| crystal | space group | system | method | remark | result |
|---|---|---|---|---|---|
| cubic nickel monoaluminide (NiAl) | Pm3̄m | substitutional Cr impurity at the Al site | PBEsol on r2SCAN geometries | not checked against measurements | defect formation energy of dissolved Cr, chemical potentials fixed by bulk Cr and bulk Al 1.94 eV |
| Cl-modified α-Al₂O₃(0001) (O → 2 Cl, 2.9 nm⁻², from the bare surface) | - | recoil ejection of Cl from the surface, kick along the outward normal to the Cl atom, which has 2 Cl-Al bonds to the surface and lies 0.24 Å below the highest atom, 1.37 nm² cell at 0 K | RPBE on r2SCAN geometries | not checked against measurements | energy to remove a neutral Cl atom to infinity without relaxation 5.19 eV |
| initially bare m-HfO₂(1̄11) after adsorption of 1.5 HBr/nm² | - | 1.31 nm² cell | rev-vdW-DF2//r2SCAN+rVV10 | - | vacuum level shift relative to the unmodified surface, referenced to the electrostatic potential deep in the slab 0.21 eV |
| MoCl₅(ads) on surface-fluorinated wurtzite-structure ZnO(101̄0) with 11.9 F per 100 Å² | - | coverage 0.75 per nm², intact | r2SCAN+rVV10 | partly dissociated, with a bond stretched by over 18%; the surface is metastable, as it has a lower form; at best metastable, as a reacted form is lower in r2SCAN+rVV10; a bond of the surface opens | minimum Cl-Zn distance between adsorbate Cl and surface Zn 2.22 Å; minimum Mo-O distance between adsorbate Mo and surface O 1.68 Å; maximum adsorption-induced Mo–Cl bond length change 0.501 Å |